DFT (r2SCAN) gives NiAgPd3Al (P-6m2) (remark: doubtful) a density of states within about 0.2 eV of the Fermi level of 0.417 states/eV per atom.
r2SCAN+D3(BJ) gives BaCaNH (P63mc) a volume of 19.2 Å³/atom.
HSE03 gives Cs4SnPb3Br12 (I4/m) a theoretical band gap of 1.96 eV.
PBEsol+DMFT predicts that MoGa6 (Fm-3m) has a largest lasting moment of a d shell in the paramagnet of 0.297 μB, a largest instantaneous moment of a d shell of 1.791 μB and a mass enhancement of the quasiparticles of 1.089.
r2SCAN+rVV10 gives Sb3S4 (R-3m) (remark: doubtful: the cell is unstable against strain in DFT) an elastic constant C11 of 24.24 GPa, an elastic constant C12 of 102.9 GPa, an elastic constant C13 of 26.46 GPa, an elastic constant C33 of 33.86 GPa and an elastic constant C44 of 2.29 GPa.
PBEsol+D3(BJ) predicts that NaCdI3 (R-3) (under biaxial strain of -2% in the (0001) plane) has a hole mass (harmonic mean over directions) of 0.921 m_e.
optB86b-vdW gives Fe3Ir4Si (I4/mmm) (remark: not the ground state; doubtful: it includes the strain energy of another functional's geometry) an energy of formation of -0.14 eV/atom.
DFT (PBEsol) predicts that Hf4Pd2AgAu5 (I4mm) (ordered, space group I4mm, 40% unlike pairs) has a density of states within about 0.4 eV of the Fermi level of 0.328 states/eV per atom.